r²SCAN gives Ca2CN2O [R-3m] a cell volume per atom of 14 Å³/atom.
vdW-DF3-opt1 predicts that the Sc-Nb-Mo compound ScNb2Mo [Immm] has a cell volume per atom of 18 Å³/atom.
HSE12s+SOC gives the beryllium zinc cadmium telluride BeZnCd4Te6 [Cm] a cell volume per atom of 32 Å³/atom.
HSE predicts that the lithium palladium arsenide LiPd5As [P4/mmm] has a cell volume per atom of 15 Å³/atom.
r²SCAN predicts that the Zn-Ag-Ga compound Zn2AgGa [P4/mmm] has a cell volume per atom of 16 Å³/atom.
MACE-MPA-0 (machine-learned potential) gives Cs2MoO2S2 [C2/c] (-1.2% biaxial strain in the (001) plane) a cell volume per atom of 30 Å³/atom.
MACE-MPA-0 (machine-learned potential) predicts that Hf3ZrCN3 [Pm-3m] has a cell volume per atom of 12 Å³/atom.
OFR2 predicts that PbCd3Se2Te2 [Cm] has a cell volume per atom of 32 Å³/atom.